amorphous Si69Mg31 oxynitride with 25% N
functional: r2SCAN+rVV10
remark: a learned potential made the glass
mass density: 2.764 g/cm^3
Young's modulus E: 123 GPa
mean coordination of the cations: 4.22
avg. bond length: 1.802 Å
formation energy: -2.46 eV/atom